Calculated properties

Calculations on the reaction O-H* + ZrCp(NMe2)3 → O-Zr(C5H5)(NMe2)2* + HNMe2 (ZrCp(NMe2)3 = (cyclopentadienyl)tris(dimethylamido)zirconium) at a full inhibitor layer of butanethiol (bound by BuSH + OH* → C4H9S* + H2O; 3.3 per nm²), less one molecule per cell, on amorphous HfO2 with 6.7 OH per nm² (1.19 nm² cell) with r²SCAN+rVV10 (remark: an unconfirmed saddle; one patch of a glass that a learned potential made) yield a d(H–N) of the reacting pair at the TS of 1.48 angstrom, a d(Zr–O) of the reacting pair at the TS of 2.52 angstrom, a d(O–H) of the reacting pair at the TS of 1.07 angstrom and a d(Zr–N) of the reacting pair at the TS of 2.23 angstrom.